When Sc₄NiRu₂Sn (R3̄m) is calculated with DFT (r2SCAN), the mean Bader charge on scandium atoms is 1.49 e, the mean Bader charge on nickel atoms is -1.22 e, the mean Bader charge on ruthenium atoms is -1.80 e and the mean Bader charge on tin atoms is -1.14 e.
We ran r²SCAN+rVV10 shifted to the HSE06 gap on Cu2Ga2Se7Cl8 (C2/c) and found that its computed absorption onset relative to the band gap is 0.07 eV, its direct absorption onset at α = 10 μm⁻¹ is 3.31 eV, its absorption coefficient at 589 nm from direct transitions is 0.00 per μm and its ideal solar conversion efficiency of a 0.5 micron thick PV cell without phonon-assisted absorption is 7.7 %.
When La₃Mg₂Co₂ (C2/m) is calculated with DFT (r2SCAN), the DOS at EF is 0.76 per eV per atom.
We ran DFT (r2SCAN) on MgWFe4 (F-43m) and found that its magnetization M is 1.30 μB per atom.